Mo-substituted α-Ga$_2$O$_3$ (R-3c) ([Mo] = 1.3×10²¹ cm⁻³, 3.12% of Ga sites), neutral dopants in a periodic supercell, undoped r2SCAN lattice parameters, without SOC; r²SCAN (remark: not checked against measurements); band velocity relative to the undoped band's (corrected for the array's band folding, conduction band, at the level that one electron per dopant would reach) 0.98; spectral weight kept by the unfolded band (conduction band, at the level that one electron per dopant would reach) 96 %; share of the band on Mo (conduction band, at the level that one electron per dopant would reach) 1.1 %; share of the band on the replaced atom before doping (conduction band, at the level that one electron per dopant would reach) 1.6 %
MgZnO$_2$ in space group Pmc2₁ doped to 2.6×10²¹ cm⁻³ with Sn on the Mg sublattice (12.5% of sites), ordered alloy, neutral dopants in a periodic supercell, undoped r2SCAN lattice parameters, without SOC; HSE06 on r2SCAN geometries (remark: not checked against measurements; the host is distorted throughout the cell); band velocity relative to the undoped band's (corrected for the array's band folding, conduction band, at the level that one electron per dopant would reach) 0.71; spectral weight kept by the unfolded band (conduction band, at the level that one electron per dopant would reach) 60 %; share of the band on Sn (conduction band, at the level that one electron per dopant would reach) 14 %; share of the band on the replaced atom before doping (conduction band, at the level that one electron per dopant would reach) 1.1 %
Te-substituted 2H-WS$_2$ (P63/mmc, 1% of S replaced, N_Te = 3.7×10²⁰ cm⁻³), layered bulk, periodic dopants (q = 0), undoped r2SCAN+rVV10 cell, w/o SOC; TASK on r2SCAN+rVV10 geometries (remark: not checked against measurements); band velocity relative to the undoped band's (corrected for the array's band folding, conduction band, at the level that one electron per dopant would reach) 1.02; spectral weight kept by the unfolded band (conduction band, at the level that one electron per dopant would reach) 98 %; share of the band on Te (conduction band, at the level that one electron per dopant would reach) 0.8 %; share of the band on the replaced atom before doping (conduction band, at the level that one electron per dopant would reach) 0.3 %
F-43m AlAs containing 6.8×10²⁰ cm⁻³ of Ge_As defects (3.12% of As sites), neutral dopants in a periodic supercell, undoped r2SCAN lattice parameters, without SOC; LAK on r2SCAN geometries (remark: not checked against measurements; the mass is rough, as the band is strongly mixed); band velocity relative to the undoped band's (corrected for the array's band folding, at the Fermi surface) 1
Fd-3m diamond containing 1.4×10²¹ cm⁻³ of substitutional Sn (0.781% of all C sites), neutral dopants in a periodic supercell, undoped r2SCAN lattice parameters, without SOC; TASK on r2SCAN geometries (remark: not checked against measurements); band velocity relative to the undoped band's (corrected for the array's band folding, conduction band, at the level that one electron per dopant would reach) 0.99; spectral weight kept by the unfolded band (conduction band, at the level that one electron per dopant would reach) 84 %; share of the band on Sn (conduction band, at the level that one electron per dopant would reach) 1.0 %; share of the band on the replaced atom before doping (conduction band, at the level that one electron per dopant would reach) 0.8 %
F-43m AlP containing 7.6×10²⁰ cm⁻³ of C_Al defects (3.12% of Al sites), neutral dopants in a periodic supercell, undoped r2SCAN lattice parameters, without SOC; HSE06 on r2SCAN geometries (remark: not checked against measurements); band velocity relative to the undoped band's (corrected for the array's band folding, conduction band, at the level that one electron per dopant would reach) 0.84; spectral weight kept by the unfolded band (conduction band, at the level that one electron per dopant would reach) 66 %; share of the band on C (conduction band, at the level that one electron per dopant would reach) 8.2 %; share of the band on the replaced atom before doping (conduction band, at the level that one electron per dopant would reach) 1.7 %
2H-WSe2 (P63/mmc) with F on 1% of the Se sites (3.2×10²⁰ cm⁻³), bulk layered crystal, periodic array of neutral dopants, at the undoped r2SCAN+rVV10 lattice, site symmetry m, no spin-orbit coupling; r2SCAN on r2SCAN+rVV10 geometries (remark: not checked against measurements; another form is close in energy, and other methods may prefer it); band velocity relative to the undoped band's (corrected for the array's band folding, conduction band, at the level that one electron per dopant would reach) 0.80; spectral weight kept by the unfolded band (conduction band, at the level that one electron per dopant would reach) 69 %; share of the band on F (conduction band, at the level that one electron per dopant would reach) 1.4 %; share of the band on the replaced atom before doping (conduction band, at the level that one electron per dopant would reach) 0.3 %
Tl-substituted 3C-SiC (F-43m, 1.56% of the C sublattice, dopant concentration 7.6×10²⁰ cm⁻³), neutral dopants in a periodic supercell, undoped r2SCAN lattice parameters, without SOC; TASK on r2SCAN geometries (remark: not checked against measurements); band velocity relative to the undoped band's (corrected for the array's band folding, valence band, at the level that one hole per dopant would reach) 0.88; spectral weight kept by the unfolded band (valence band, at the level that one hole per dopant would reach) 82 %; share of the band on Tl (valence band, at the level that one hole per dopant would reach) 0.5 %; share of the band on the replaced atom before doping (valence band, at the level that one hole per dopant would reach) 1.1 %
F-43m BAs containing 5.7×10²⁰ cm⁻³ of Se_As defects (1.56% of As sites), neutral dopants in a periodic supercell, undoped r2SCAN lattice parameters, without SOC; HSE06 on r2SCAN geometries (remark: not checked against measurements); band velocity relative to the undoped band's (corrected for the array's band folding, at the Fermi surface) 0.97; spectral weight kept by the unfolded band (at the Fermi surface) 81 %; share of the band on Se (at the Fermi surface) 5.5 %; share of the band on the replaced atom before doping (at the Fermi surface) 0.9 %
F-43m AlP containing 3.8×10²⁰ cm⁻³ of Se_P defects (1.56% of P sites), neutral dopants in a periodic supercell, undoped r2SCAN lattice parameters, without SOC; TASK on r2SCAN geometries (remark: not checked against measurements); band velocity relative to the undoped band's (corrected for the array's band folding, at the Fermi surface) 1.01; spectral weight kept by the unfolded band (at the Fermi surface) 92 %; share of the band on Se (at the Fermi surface) 1.7 %; share of the band on the replaced atom before doping (at the Fermi surface) 0.8 %
Hf-substituted cubic SrTiO$_3$ (Pm-3m) ([Hf] = 6.2×10²⁰ cm⁻³, 3.7% of Ti sites), neutral dopants in a periodic supercell, undoped r2SCAN lattice parameters, without SOC; LAK on r2SCAN geometries (remark: not checked against measurements; forms that distort the whole host were lower); band velocity relative to the undoped band's (corrected for the array's band folding, conduction band, at the level that one electron per dopant would reach) 1.01; spectral weight kept by the unfolded band (conduction band, at the level that one electron per dopant would reach) 82 %; share of the band on Hf (conduction band, at the level that one electron per dopant would reach) 0.2 %; share of the band on the replaced atom before doping (conduction band, at the level that one electron per dopant would reach) 3.6 %
InSb (F-43m) with C on 1.56% of the Sb sites (2.3×10²⁰ cm⁻³), periodic array of neutral dopants, at the undoped r2SCAN+rVV10 lattice, no spin-orbit coupling; r²SCAN (remark: not checked against measurements); band velocity relative to the undoped band's (corrected for the array's band folding, at the Fermi surface) 0.98; spectral weight kept by the unfolded band (at the Fermi surface) 97 %; share of the band on C (at the Fermi surface) 0.5 %; share of the band on the replaced atom before doping (at the Fermi surface) 1.2 %
Al_Zn-doped Zn$_2$SnO$_4$ (P$_{4122}$) at 12.5% site fraction, 3.1×10²¹ Al/cm³, periodic supercell, dopant charge state q = 0, site next to 6 O, undoped r2SCAN cell parameters, SOC not included; r²SCAN (remark: not checked against measurements); band velocity relative to the undoped band's (corrected for the array's band folding, at the Fermi surface) 0.95; spectral weight kept by the unfolded band (at the Fermi surface) 96 %; share of the band on Al (at the Fermi surface) 0.9 %; share of the band on the replaced atom before doping (at the Fermi surface) 1.9 %
Pb-substituted 3C-SiC (F-43m, 1.56% of the C sublattice, dopant concentration 7.6×10²⁰ cm⁻³), neutral dopants in a periodic supercell, undoped r2SCAN lattice parameters, without SOC; TASK on r2SCAN geometries (remark: not checked against measurements); band velocity relative to the undoped band's (corrected for the array's band folding, conduction band, at the level that one electron per dopant would reach) 1.01; spectral weight kept by the unfolded band (conduction band, at the level that one electron per dopant would reach) 85 %; share of the band on Pb (conduction band, at the level that one electron per dopant would reach) 3.4 %; share of the band on the replaced atom before doping (conduction band, at the level that one electron per dopant would reach) 0.4 %
InAlP2 (P-4m2) with Si on 12.5% of the In sites (1.4×10²¹ cm⁻³), ordered alloy, periodic array of neutral dopants, at the undoped r2SCAN lattice, no spin-orbit coupling; HSE06 on r2SCAN geometries (remark: not checked against measurements); band velocity relative to the undoped band's (corrected for the array's band folding, at the Fermi surface) 1.01; spectral weight kept by the unfolded band (at the Fermi surface) 84 %; share of the band on Si (at the Fermi surface) 8.4 %; share of the band on the replaced atom before doping (at the Fermi surface) 5.5 %
cubic BN (F-43m) doped with S on 1.56% of the N sites (1.3×10²¹ cm⁻³), neutral dopants in a periodic supercell, undoped r2SCAN lattice parameters, without SOC; TASK on r2SCAN geometries (remark: not checked against measurements); band velocity relative to the undoped band's (corrected for the array's band folding, at the Fermi surface) 0.97; spectral weight kept by the unfolded band (at the Fermi surface) 97 %; share of the band on S (at the Fermi surface) 5.8 %; share of the band on the replaced atom before doping (at the Fermi surface) 0.6 %
F-43m AlP containing 7.6×10²⁰ cm⁻³ of Si_Al defects (3.12% of Al sites), neutral dopants in a periodic supercell, undoped r2SCAN lattice parameters, without SOC; HSE06 on r2SCAN geometries (remark: not checked against measurements); band velocity relative to the undoped band's (corrected for the array's band folding, at the Fermi surface) 0.97; spectral weight kept by the unfolded band (at the Fermi surface) 94 %; share of the band on Si (at the Fermi surface) 5.4 %; share of the band on the replaced atom before doping (at the Fermi surface) 1.7 %
heavily sulfur-doped SnO$_2$ (P42/mnm) with 1.04% oxygen-site substitution (5.7×10²⁰ cm⁻³), neutral-dopant supercell, cell held at the pristine r2SCAN lattice, mirror-only site symmetry, spin-orbit coupling omitted; LAK on r2SCAN geometries (remark: not checked against measurements; another form is close in energy, and other methods may prefer it); band velocity relative to the undoped band's (corrected for the array's band folding, conduction band, at the level that one electron per dopant would reach) 0.99; spectral weight kept by the unfolded band (conduction band, at the level that one electron per dopant would reach) 99 %; share of the band on S (conduction band, at the level that one electron per dopant would reach) 0.7 %; share of the band on the replaced atom before doping (conduction band, at the level that one electron per dopant would reach) 0.4 %
Se-doped SnO$_2$ (P42/mnm, 3.12% of O sites substituted, 1.7×10²¹ cm⁻³), neutral-dopant supercell, cell held at the pristine r2SCAN lattice, mirror-only site symmetry, spin-orbit coupling omitted; r²SCAN (remark: not checked against measurements; another form is close in energy, and other methods may prefer it); band velocity relative to the undoped band's (corrected for the array's band folding, conduction band, at the level that one electron per dopant would reach) 0.97; spectral weight kept by the unfolded band (conduction band, at the level that one electron per dopant would reach) 93 %; share of the band on Se (conduction band, at the level that one electron per dopant would reach) 2.6 %; share of the band on the replaced atom before doping (conduction band, at the level that one electron per dopant would reach) 1.5 %
Fd-3m diamond containing 2.8×10²¹ cm⁻³ of substitutional Si (1.56% of all C sites), neutral dopants in a periodic supercell, undoped r2SCAN lattice parameters, without SOC; r²SCAN (remark: not checked against measurements); band velocity relative to the undoped band's (corrected for the array's band folding, conduction band, at the level that one electron per dopant would reach) 0.93; spectral weight kept by the unfolded band (conduction band, at the level that one electron per dopant would reach) 91 %; share of the band on Si (conduction band, at the level that one electron per dopant would reach) 3.4 %; share of the band on the replaced atom before doping (conduction band, at the level that one electron per dopant would reach) 1.6 %
Zn-doped GaAlAs$_2$ (P-4m2, 3.12% of Al sites substituted, 3.4×10²⁰ cm⁻³), ordered alloy, neutral dopants in a periodic supercell, undoped r2SCAN lattice parameters, without SOC; r²SCAN (remark: not checked against measurements); band velocity relative to the undoped band's (corrected for the array's band folding, at the Fermi surface) 0.96; spectral weight kept by the unfolded band (at the Fermi surface) 90 %; share of the band on Zn (at the Fermi surface) 2.2 %; share of the band on the replaced atom before doping (at the Fermi surface) 0.2 %
HfS$_2$, P-3m1 phase, with 1.04% of S replaced by Br (3.1 × 10^20 cm^-3), layered bulk, periodic dopants (q = 0), undoped r2SCAN+rVV10 cell, w/o SOC; LAK on r2SCAN+rVV10 geometries (remark: not checked against measurements); band velocity relative to the undoped band's (corrected for the array's band folding, at the Fermi surface) 0.97; spectral weight kept by the unfolded band (at the Fermi surface) 78 %; share of the band on Br (at the Fermi surface) 0.2 %; share of the band on the replaced atom before doping (at the Fermi surface) 0.2 %
MgZnO2 (Pmc21) with In on 3.12% of the Zn sites (6.6×10²⁰ cm⁻³), ordered alloy, periodic array of neutral dopants, at the undoped r2SCAN lattice, no spin-orbit coupling; LAK on r2SCAN geometries (remark: not checked against measurements); band velocity relative to the undoped band's (corrected for the array's band folding, at the Fermi surface) 0.96; spectral weight kept by the unfolded band (at the Fermi surface) 83 %; share of the band on In (at the Fermi surface) 14 %; share of the band on the replaced atom before doping (at the Fermi surface) 1.0 %
InN (P63mc) with C on 1.39% of the In sites (4.5×10²⁰ cm⁻³), periodic array of neutral dopants, at the undoped r2SCAN lattice, site symmetry m, no spin-orbit coupling; TASK on r2SCAN geometries (remark: not checked against measurements); band velocity relative to the undoped band's (corrected for the array's band folding, at the Fermi surface) 0.97; spectral weight kept by the unfolded band (at the Fermi surface) 92 %; share of the band on C (at the Fermi surface) 0.5 %; share of the band on the replaced atom before doping (at the Fermi surface) 0.5 %
F-43m InSb containing 4.5×10²⁰ cm⁻³ of Si_In defects (3.12% of In sites), ordered doping with neutral centers, lattice parameters constrained to undoped r2SCAN+rVV10 values, excluding spin-orbit coupling; TASK on r2SCAN geometries (remark: not checked against measurements); band velocity relative to the undoped band's (corrected for the array's band folding, at the Fermi surface) 1.01; spectral weight kept by the unfolded band (at the Fermi surface) 94 %; share of the band on Si (at the Fermi surface) 5.5 %; share of the band on the replaced atom before doping (at the Fermi surface) 1.5 %